gaseous SnMe3(OiPr)⁺, doublet, cation of: isopropoxotrimethyltin; ωB97X-D3(BJ); zero-point vibrational energy: 5.603 eV
gaseous Zr(O)H, name: hydridooxozirconium; ωB97X-D3(BJ); zero-point vibrational energy: 0.197 eV
gaseous PhSH⁺, doublet, cation of: benzenethiol; ωB97X-D3(BJ); zero-point vibrational energy: 2.752 eV
gaseous TiCp(NMe2)⁺, doublet, rearranged, cation of: (cyclopentadienyl)(dimethylamido)titanium; ωB97X-D3(BJ); zero-point vibrational energy: 4.560 eV
gaseous GeCl(NMe2)⁺, doublet, cation of: chloro(dimethylamido)germanium; ωB97X-D3(BJ); zero-point vibrational energy: 2.226 eV
gaseous BiH3⁺, doublet, rearranged, cation of: bismuth trihydride; ωB97X-D3(BJ); zero-point vibrational energy: 0.506 eV
gaseous WSF4, name: tetrafluorosulfidotungsten; ωB97X-D3(BJ); zero-point vibrational energy: 0.312 eV; lowest vibrational frequency in the harmonic approximation: 128 cm-1; ω_max (harmonic): 732 cm-1
gaseous LiH⁻, doublet, anion of: lithium hydride; ωB97X-D3(BJ) (remark: more diffuse functions might bind the anion more); zero-point vibrational energy: 0.074 eV; harmonic vibrational wavenumber: 1201 cm-1
gaseous CoH2F⁺, quartet, rearranged, cation of: fluorodihydridocobalt; ωB97X-D3(BJ); zero-point vibrational energy: 0.425 eV
gaseous VBr4⁺, singlet, cation of: vanadium tetrabromide; ωB97X-D3(BJ); zero-point vibrational energy: 0.136 eV; lowest vibrational frequency in the harmonic approximation: 90 cm-1; ω_max (harmonic): 465 cm-1
gaseous WCl(NH2)⁺, quartet, cation of: amidochlorotungsten; ωB97X-D3(BJ); zero-point vibrational energy: 0.721 eV; lowest vibrational frequency in the harmonic approximation: 123 cm-1; ω_max (harmonic): 3578 cm-1
gaseous MoCl3⁺, triplet, cation of: molybdenum trichloride; ωB97X-D3(BJ); zero-point vibrational energy: 0.103 eV
gaseous BCl(NEt2)⁺, singlet, cation of: chloro(diethylamido)boron; ωB97X-D3(BJ); zero-point vibrational energy: 3.967 eV
gaseous SiCpMe2, name: (cyclopentadienyl)dimethylsilicon; ωB97X-D3(BJ); zero-point vibrational energy: 4.303 eV
gaseous MoCl4(NMe2)⁻, triplet, anion of: tetrachloro(dimethylamido)molybdenum; ωB97X-D3(BJ); zero-point vibrational energy: 2.382 eV
gaseous Mo(NtBu)F2⁺, doublet, cation of: (tert-butylimido)difluoromolybdenum; ωB97X-D3(BJ); zero-point vibrational energy: 3.589 eV
gaseous TaF4(NHtBu), name: (tert-butylamido)tetrafluorotantalum; ωB97X-D3(BJ); zero-point vibrational energy: 4.026 eV
gaseous AlMe(NiPr2), name: (diisopropylamido)(methyl)aluminium; ωB97X-D3(BJ); zero-point vibrational energy: 6.311 eV
gaseous Al(vinyl)2, name: divinylaluminium; ωB97X-D3(BJ); zero-point vibrational energy: 2.278 eV
gaseous AlMe3(AsH3)⁻, doublet, in loosely held pieces, anion of: (arsine)trimethylaluminium; ωB97X-D3(BJ); zero-point vibrational energy: 3.442 eV
gaseous HfCl3(SMe)⁻, doublet, anion of: trichloro(methanethiolato)hafnium; ωB97X-D3(BJ); zero-point vibrational energy: 1.141 eV
gaseous CF2=CFCH=CH2⁻, doublet, anion of: 1,1,2-trifluoro-1,3-butadiene; ωB97X-D3(BJ); zero-point vibrational energy: 1.601 eV
gaseous Te(SMe)2, name: bis(methanethiolato)tellurium; ωB97X-D3(BJ); zero-point vibrational energy: 2.154 eV
gaseous AsMe2(NCO)⁺, doublet, cation of: (isocyanato)dimethylarsine; ωB97X-D3(BJ); zero-point vibrational energy: 2.405 eV
gaseous GeH2Cl2⁺, doublet, cation of: dichlorogermane; ωB97X-D3(BJ); zero-point vibrational energy: 0.507 eV; lowest vibrational frequency in the harmonic approximation: 217 cm-1; ω_max (harmonic): 2323 cm-1
gaseous WCl2Br2, name: dibromodichlorotungsten; ωB97X-D3(BJ); zero-point vibrational energy: 0.111 eV; lowest vibrational frequency in the harmonic approximation: 57 cm-1; ω_max (harmonic): 423 cm-1
gaseous MoCl5(NH2)⁺, doublet, rearranged, cation of: amidopentachloromolybdenum; ωB97X-D3(BJ); zero-point vibrational energy: 0.894 eV
gaseous SiEtCl3⁺, doublet, cation of: trichloro(ethyl)silane; ωB97X-D3(BJ); zero-point vibrational energy: 1.886 eV
gaseous pyridazine; ωB97X-D3(BJ); zero-point vibrational energy: 2.098 eV
gaseous Ru(OH)3, name: trihydroxoruthenium; ωB97X-D3(BJ); zero-point vibrational energy: 1.158 eV; lowest vibrational frequency in the harmonic approximation: 190 cm-1; ω_max (harmonic): 3820 cm-1
gaseous SiF3(OSiH3), name: trifluoro(siloxy)silane; ωB97X-D3(BJ); zero-point vibrational energy: 1.101 eV
gaseous PCl2(NHtBu)⁺, doublet, cation of: (tert-butylamino)dichlorophosphine; ωB97X-D3(BJ) (remark: the ion is at best metastable); zero-point vibrational energy: 3.911 eV